Computed values

HSE06 with spin-orbit coupling where it matters, at 300 K gives Ag2HgSiTe2Se2 (space group C2) a density-of-states mass of the holes in HSE06 of 0.49 mₑ.

HSE06 with spin-orbit coupling where it matters, at 300 K gives monoclinic Tl$_4$In$_3$AlS$_8$ (space group Cc) a density-of-states mass of the holes in HSE06 of 0.57 mₑ.